Simulation summary

With r2SCAN, we obtain for V3CuAg [Cmcm] an atomic volume of 13.7 Å^3/atom.